Within HSE06 hybrid DFT, hexagonal silver hafnium fluoride Ag2HfF6 (space group No. 189) is found to have a calculated least direct gap of 4.59 eV and a calculated band gap with spin-orbit coupling of 4.34 eV. Within r2SCAN meta-GGA, monoclinic MgTeO4 (space group No. 14) is found to have a hole self-trapping energy of 0.516 eV and a depth of the self-trapped hole's level of 1.63 eV. Within r2SCAN+rVV10, a neutral Te vacancy in K3SbTe3 (space group P213) is found to have a change of the net moment by a vacancy of 0.00 μB. hexagonal perovskite MgBa3Sb2O9 was studied in r2SCAN+rVV10, where its shear modulus equals 62 GPa and its Young's modulus equals 157 GPa. the orthorhombic titanium germanide Ti2Ge3 (150) surface (space group No. 64) was studied in r2SCAN meta-GGA, where its surface energy equals 1.4 J/m2. Within r2SCAN meta-GGA, the hexagonal scandium niobium nitride ScNbN2 (10-13) surface (space group No. 194) is found to have a work function of 2.9 eV. Within r2SCAN meta-GGA, hexagonal indium hafnium nitride InHf3N2 (space group No. 194) is found to have a bulk modulus of 184 GPa. Within r2SCAN meta-GGA, rhombohedral intermetallic Tb3Fe2Ni7 (space group No. 166) is found to have a bulk modulus of 134 GPa. Within r2SCAN meta-GGA, B2 MgLi is found to have a bulk modulus of 27 GPa. Within HSE06 hybrid DFT, KTb2CuS4 (space group Cmcm) (remark: 4f levels left out) is found to have a calculated band gap of 1.8 eV. Ti at infinite dilution in monoclinic zirconium molybdenum carbide Zr2Mo2C3 (space group No. 12) was studied in r2SCAN meta-GGA, where its heat of solution of Ti equals -1.22 eV, its heat of solution of Ti at saturation equals 0.64 eV and its change of volume by one atom of Ti equals -4.0 Å³. orthorhombic cadmium beryllium oxide Cd2BeO3 (space group No. 36) was studied in r2SCAN meta-GGA, where its magnetic moment equals 0.0 μB/atom.